Computed values

monoclinic hafnia (space group P21/c), Ta substituting for Hf by HSE06 (remark: spin-orbit coupling matters here, and is left out; less sure for a partly filled d or f shell; the host's gap may be too narrow; this method missed its lab check) => (+1/0) level relative to the valence band maximum 4.56 eV, (+1/0) level's depth below the conduction band minimum 1.12 eV, (0/-1) level relative to the valence band maximum 5.18 eV, (0/-1) level's depth below the conduction band minimum 0.50 eV
4H-silicon carbide (space group P63mc), missing Si atom, at the k site of Si, total magnetic moment 2 μ_B for q = -2 and 1 μ_B for q = -3 by HSE06 => (-2/-3) level relative to the valence band maximum 2.68 eV, (-2/-3) level's depth below the conduction band minimum 0.46 eV